First-principles data

Ag2AlAsS4 (P1, #1) ((001) plane strained biaxially by +1.6%) was studied in hybrid DFT (HSE06), where its computed lowest direct band-gap energy E_dir equals 2.137 eV.